Calculated properties

rev-vdW-DF2 predicts that (CH3)3CNH2 adsorbed on Ru(0001) precovered with 5.9 Cl per nm² (1.02 nm² cell) has a shortest adsorbate-to-substrate N–Ru bond distance of 2.29 Å, a longest intra-adsorbate C-C bond length of 1.54 Å and an intra-adsorbate C–N bond length of 1.52 Å.